First-principles data

We ran LAK on r2SCAN geometries on an O atom (bonded to 3 In; 2.77 Å from the defect) at an O vacancy holding one H (charge -1; as H on metal; the missing O was bonded to 2 In and 1 Ga; nearest metals Ga at 1.7 Å, In at 1.8 Å, In at 2.2 Å, Ga at 3.3 Å and Zn at 3.5 Å) in a-InGaZnO4 cooled at a rate of 3 × 10¹² K/s (remark: such values missed their lab check; a learned potential made the glass; it may ionize in a larger cell; metals trap two of the electrons, and in HSE06 such forms are almost never as stable as charge +1) and found that its oxygen-17 quadrupolar coupling C_Q is 4.30 MHz.